Computed values

r2SCAN gives Ca3ScZn4 [P4/mmm] an imaginary part of the interband dielectric function at 3 eV of 7.8 and an imaginary part of the interband dielectric function at 5 eV of 4.5.

r2SCAN gives RuIr2 [No. 139] an imaginary part of the interband dielectric function at 3 eV of 20 and an imaginary part of the interband dielectric function at 5 eV of 5.8.

r2SCAN predicts that Ba3In3Sn8 [No. 71] has an imaginary part of the interband dielectric function at 3 eV of 15 and an imaginary part of the interband dielectric function at 5 eV of 4.2.

r2SCAN predicts that MoAl2 [No. 63] has an imaginary part of the interband dielectric function at 3 eV of 16 and an imaginary part of the interband dielectric function at 5 eV of 13.

r2SCAN predicts that Y2ZrZn6 [No. 191] has an imaginary part of the interband dielectric function at 0.5 eV of 57, an imaginary part of the interband dielectric function at 0.75 eV of 39, an imaginary part of the interband dielectric function at 1 eV of 22, an imaginary part of the interband dielectric function at 1.25 eV of 22, an imaginary part of the interband dielectric function at 1.5 eV of 22 and an imaginary part of the interband dielectric function at 2 eV of 13.

r2SCAN predicts that ScHfPt [Pnma] has an imaginary part of the interband dielectric function at 0.5 eV of 34, an imaginary part of the interband dielectric function at 0.75 eV of 22, an imaginary part of the interband dielectric function at 1 eV of 22, an imaginary part of the interband dielectric function at 1.25 eV of 21, an imaginary part of the interband dielectric function at 1.5 eV of 20 and an imaginary part of the interband dielectric function at 2 eV of 17.

r2SCAN predicts that K3Ag2MgF9 [No. 123] has an imaginary part of the interband dielectric function at 3 eV of 0.02 and an imaginary part of the interband dielectric function at 5 eV of 0.09.

r2SCAN predicts that YHfSi [No. 129] has an imaginary part of the interband dielectric function at 3 eV of 12 and an imaginary part of the interband dielectric function at 5 eV of 6.4.

r²SCAN+rVV10 gives Cu2MgTe3 [No. 11] an imaginary part of the interband dielectric function at 0.5 eV of 12, an imaginary part of the interband dielectric function at 0.75 eV of 6.9, an imaginary part of the interband dielectric function at 1 eV of 3.7, an imaginary part of the interband dielectric function at 1.25 eV of 2.1, an imaginary part of the interband dielectric function at 1.5 eV of 1.3 and an imaginary part of the interband dielectric function at 2 eV of 0.89.

r2SCAN gives ordered Mg1.5Cd1.5Rh [No. 189] an imaginary part of the interband dielectric function at 0.5 eV of 77, an imaginary part of the interband dielectric function at 0.75 eV of 53, an imaginary part of the interband dielectric function at 1 eV of 21, an imaginary part of the interband dielectric function at 1.25 eV of 15, an imaginary part of the interband dielectric function at 1.5 eV of 22 and an imaginary part of the interband dielectric function at 2 eV of 16.

r2SCAN predicts that Ba4Zn4N [I4/mmm] has an imaginary part of the interband dielectric function at 3 eV of 5.8 and an imaginary part of the interband dielectric function at 5 eV of 4.5.

r2SCAN gives ScRuIrIn [No. 47] an imaginary part of the interband dielectric function at 0.5 eV of 35, an imaginary part of the interband dielectric function at 0.75 eV of 20, an imaginary part of the interband dielectric function at 1 eV of 14, an imaginary part of the interband dielectric function at 1.25 eV of 13, an imaginary part of the interband dielectric function at 1.5 eV of 13 and an imaginary part of the interband dielectric function at 2 eV of 18.

r2SCAN predicts that TaAgZn2 [No. 123] has an imaginary part of the interband dielectric function at 3 eV of 12 and an imaginary part of the interband dielectric function at 5 eV of 8.7.

r²SCAN+rVV10 predicts that ordered Hf2Te2.5S0.5 [No. 12] has an imaginary part of the interband dielectric function at 0.5 eV of 11, an imaginary part of the interband dielectric function at 0.75 eV of 8.7, an imaginary part of the interband dielectric function at 1 eV of 7.1, an imaginary part of the interband dielectric function at 1.25 eV of 8.1, an imaginary part of the interband dielectric function at 1.5 eV of 12 and an imaginary part of the interband dielectric function at 2 eV of 24.

r²SCAN+rVV10 gives Ba4Ir2CuZn [No. 187] an imaginary part of the interband dielectric function at 0.5 eV of 30, an imaginary part of the interband dielectric function at 0.75 eV of 36, an imaginary part of the interband dielectric function at 1 eV of 26, an imaginary part of the interband dielectric function at 1.25 eV of 14, an imaginary part of the interband dielectric function at 1.5 eV of 12 and an imaginary part of the interband dielectric function at 2 eV of 12.

r2SCAN gives Ta6CN [P-31c] an imaginary part of the interband dielectric function at 0.5 eV of 73, an imaginary part of the interband dielectric function at 0.75 eV of 42, an imaginary part of the interband dielectric function at 1 eV of 39, an imaginary part of the interband dielectric function at 1.25 eV of 29, an imaginary part of the interband dielectric function at 1.5 eV of 27 and an imaginary part of the interband dielectric function at 2 eV of 24.

r2SCAN predicts that Ru2TiSn [P4/mmm] has an imaginary part of the interband dielectric function at 0.5 eV of 16, an imaginary part of the interband dielectric function at 0.75 eV of 28, an imaginary part of the interband dielectric function at 1 eV of 22, an imaginary part of the interband dielectric function at 1.25 eV of 23, an imaginary part of the interband dielectric function at 1.5 eV of 22 and an imaginary part of the interband dielectric function at 2 eV of 23.

r²SCAN+rVV10 predicts that C8H4Cl2S8 [No. 12] has an imaginary part of the interband dielectric function at 3 eV of 1.4 and an imaginary part of the interband dielectric function at 5 eV of 4.1.

r2SCAN gives Nb4CAs2 [No. 55] an imaginary part of the interband dielectric function at 3 eV of 14 and an imaginary part of the interband dielectric function at 5 eV of 13.

r2SCAN gives Y2Pd2Sn [No. 71] an imaginary part of the interband dielectric function at 3 eV of 8.8 and an imaginary part of the interband dielectric function at 5 eV of 8.6.

r2SCAN predicts that La3Pt2P4 [No. 12] has an imaginary part of the interband dielectric function at 0.5 eV of 49, an imaginary part of the interband dielectric function at 0.75 eV of 26, an imaginary part of the interband dielectric function at 1 eV of 23, an imaginary part of the interband dielectric function at 1.25 eV of 20, an imaginary part of the interband dielectric function at 1.5 eV of 20 and an imaginary part of the interband dielectric function at 2 eV of 13.

r2SCAN predicts that Ca3Cu4Zn2 [No. 12] has an imaginary part of the interband dielectric function at 3 eV of 5.6 and an imaginary part of the interband dielectric function at 5 eV of 2.8.

r2SCAN gives Sc6CN2S3 [No. 12] an imaginary part of the interband dielectric function at 0.5 eV of 0.93, an imaginary part of the interband dielectric function at 0.75 eV of 0.25, an imaginary part of the interband dielectric function at 1 eV of 0.46, an imaginary part of the interband dielectric function at 1.25 eV of 1.0, an imaginary part of the interband dielectric function at 1.5 eV of 1.0 and an imaginary part of the interband dielectric function at 2 eV of 2.4.

r2SCAN gives ScNi5B2 [Immm] an imaginary part of the interband dielectric function at 3 eV of 12 and an imaginary part of the interband dielectric function at 5 eV of 6.5.